SCAN run on AgCuGa2O4 (space group P-6m2), (11-20) surface, 4.5 Å film (remark: doubtful: it includes the strain energy of another functional's geometry) finished: surface energy γ = 1.24 J m-2
DFT-LDA run on TaNbN2 (space group P-6m2), neutral N vacancy, 36-atom cell, from the pure elements finished: formation energy = 5.42 eV